monoclinic HfO$_{2}$, carbon in an interstitial position (C$_{\mathrm{i}}$), spin-polarized, total moment 0 μB at charge state 0 and 1 μB at charge state -1, not the lowest-energy structure but a metastable one at charge state 0; DFT-HSE06 (remark: one charge is never the lowest (negative U); the host also self-traps holes; from an extrapolated curve; such barriers missed their lab check, and real ones can be far lower); classical hole trapping barrier from configuration-coordinate potential energy curves, defect charge -1 before capture 1.18 eV
4H-SiC, cobalt at the silicon position (Co$_{\mathrm{Si}}$), at a hexagonal (h) Si lattice site, total spin moment 4 μB in the -1 charge state and 3 μB in the -2 charge state; HISS (remark: the spin is unsure; such barriers missed their lab check, and real ones can be far lower); classical electron-capture energy barrier from the crossing of the configuration-coordinate curves, initial charge -1 1.87 eV; Marcus activation energy for electron capture by the defect in charge state -1 1.70 eV; nonradiative hole capture barrier in the Marcus approximation, charge state -2 before capture 2.30 eV
monoclinic ZrO$_{2}$ in P2$_{1}$/c, No. 14, tellurium at the oxygen position (Te$_{\mathrm{O}}$), O sublattice position coordinated by 4 Zr atoms, mean separation 2.21 Å, total spin magnetization 1 μB (charge state +5), 0 μB (charge state +4), metastable state of the +4 defect; DD-r2SCAN (remark: it has rearranged away from the named sites; one charge is never the lowest (negative U); an unsure charge correction; the host also self-traps holes; such barriers missed their lab check, and real ones can be far lower); classical hole trapping barrier from configuration-coordinate potential energy curves, defect charge +4 before capture 0.21 eV; nonradiative hole capture barrier in the Marcus approximation, charge state +4 before capture 0.15 eV
α-Al2O3 in R-3c, Br on O's site, net spin 0 μB at charge +1 and 1 μB at charge 0; HISS (remark: one charge is never the lowest (negative U); one vibration describes it poorly; from an extrapolated curve; such barriers missed their lab check, and real ones can be far lower); classical electron-capture energy barrier from the crossing of the configuration-coordinate curves, initial charge +1 0.67 eV; Marcus activation energy for electron capture by the defect in charge state +1 0.48 eV